Simulation summary

## ScCoBN [P4/nmm, no. 129]
r2SCAN meta-GGA results
net magnetic moment μ: 0.0 μB/atom

## Ca2Fe7O11 [C2/m, no. 12]
r2SCAN+U results
net magnetic moment μ: 0.0 μB/atom

## KV4O10 [Cmcm, no. 63]
r2SCAN+U results
net magnetic moment μ: 0.1 μB/atom

## Fe3Rh2Pt3 [Immm, no. 71]
r2SCAN meta-GGA results
net magnetic moment μ: 1.5 μB/atom

## Tl2CuCdF6 [I4/mmm, no. 139]
r2SCAN+U results
net magnetic moment μ: 0.0 μB/atom

## MnCoAs2 [Pmc21]
r2SCAN meta-GGA results
net magnetic moment μ: 0.0 μB/atom

## TiIn [Pnma, no. 62]
r2SCAN meta-GGA results
net magnetic moment μ: 0.0 μB/atom

## Sc14HfAl [Amm2]
r2SCAN meta-GGA results
net magnetic moment μ: 0.1 μB/atom

## K2VTe3 [P-1, no. 2]
r2SCAN+rVV10 results
net magnetic moment μ: 0.0 μB/atom

## Cs3CuMn2Cl9 [C2/m]
r2SCAN+U+rVV10 results
net magnetic moment μ: 0.0 μB/atom

## Ag5Cl2F5 [P-1, no. 2]
r2SCAN meta-GGA results
net magnetic moment μ: 0.0 μB/atom

## Ca4Co3C5 [P-1, no. 2]
r2SCAN meta-GGA results
net magnetic moment μ: 0.0 μB/atom